Calculations on Ca on Y's site next to N on O's site in cubic Y2O3 (Ia-3) (charge +1, spin 1/2, on the Y site with 6 O at a mean 2.28 Å, about C1 symmetry, nucleus: Y with 5 O at 2.21 to 2.33 Å and 1 N at 2.61 Å, 2.61 Å from the atom with the most spin) with DD-PBE0 on HSE06 geometries (remark: the isotropic part lacks core polarization) yield a ⁸⁹Y Fermi contact coupling a_iso of -8.82 MHz and a ⁸⁹Y dipolar hyperfine coupling constant T (A∥ = A_iso + 2T) of -2.15 MHz.